Calculated properties

crystal, symmetry, system, functional, CBM effective mass [mₑ]
Al₂GaPSb₂, Cm, -, r2SCAN, 0.25
InLuN₃Sc, I4mm, -, PBEsol, 0.23
CuPt-ordered AlAs₂Ga, R3m, -, PBE+D3(BJ), 0.06
InAl2P2Sb, I-4m2, -, mBJ, 0.31
MgSe₂Zn, R3̄m, -, PBEsol+U, 0.21
B1 strontium telluride, -, under 1 GPa, PBEsol, 0.32
C₂GePb, P4̄m2, -, PBEsol, 0.06
O3-NaO₂Rh, -, "(0001) in-plane biaxial strain of -4.5%, no out-of-plane cell relaxation", WC, 0.76